NiTe (No. 166) | r2SCAN+D3(BJ) | lowest ω_opt(Γ) (< 0 if imaginary): 81.37 cm^-1
InB3N4 (No. 215) | DFT (PBEsol) | lowest ω_opt(Γ) (< 0 if imaginary): 271.3 cm^-1 | mean electronic dielectric constant ε∞: 5.660 | direction-averaged n(0): 2.379 | birefringence (ne − no): 0.000